Si-alloyed polar Pca2₁ ZrO$_{2}$ with Si on 6.25% of cation sites, (111) film, +1% biaxial strain, Zr$_{30}$Si$_{2}$O$_{64}$ SQS cell, homogeneous polarization switching via the tetragonal phase; HSE06 on r2SCAN+rVV10 geometries (remark: the polar phase is strongly distorted); calculated band-gap energy (at the transition state) 5.6 eV
wurtzite AlN with a La cation site fraction of 8.33% and every dopant column along c fully occupied, Al$_{44}$La$_{4}$N$_{48}$ cell at its equilibrium lattice parameters; LDA (remark: the same calculation in HSE06 missed its lab check); calculated band-gap energy (counting any defect levels) 3.3 eV
an 8-layer stack of BN in Ab Bc Ca Ab Bc Ca Ab Bc stacking, sites lettered from the bottom, anions in capitals; optB86b-vdW (remark: not checked against measurements); calculated band-gap energy 3.4 eV
Gd–Ge co-doped polar o-phase HfO$_{2}$ (Pca2_1) with Gd on 12.5% and Ge on 6.25% of cation sites, compensated by vacancies on 3.12% of O sites, σ = 0, Hf$_{26}$Gd$_{4}$Ge$_{2}$O$_{62}$ SQS (one configuration), homogeneous P reversal through Pbcm, O anions traversing the metal planes; HSE06 on r2SCAN+rVV10 geometries (remark: includes an atom's hop to another site; 4f levels left out); calculated band-gap energy (at the transition state) 4.5 eV
van der Waals stack of 5 WSe$_{2}$ sheets in the order AbA, BaB, AcA, BaB, AbA, atomic planes listed from the bottom, A/B/C for anions and a/b/c for cations; HSE06 on r2SCAN+rVV10 geometries (remark: not checked against measurements); calculated band-gap energy 1.6 eV
180° domain wall on (110) in polar orthorhombic (Pca21) ZrO$_{2}$, with the tetragonal pattern kept and the polar layers in register; r2SCAN+rVV10 (remark: not checked against measurements); calculated band-gap energy (of a single domain, on the supercell's k-mesh) 4.4 eV; calculated band-gap energy (with the walls, on the supercell's k-mesh) 4.5 eV; VBM shift relative to a single domain 0.01 eV; CBM relative to the single-domain CBM 0.02 eV
layered hexagonal (held flat) AlN, clamped to the wurtzite phase's (0001) plane at +3% biaxial strain; r²SCAN (remark: the same calculation in HSE06 missed its lab check); calculated band-gap energy 4.2 eV
TiO$_{2}$ in the rutile structure with Ti partially replaced by Al and P (1 and 1, respectively, in 16 formula units), relaxed to zero stress, lowest-energy configuration sampled, SG P1; DD-PBE0 on r2SCAN+rVV10 geometries (remark: not checked against measurements; the rutile cell can't hold a distortion that may lower it); calculated band-gap energy 3.3 eV